First-principles data

Co2FeSi (Fm-3m), (211) surface; r²SCAN; E_vac − EF 4.31 eV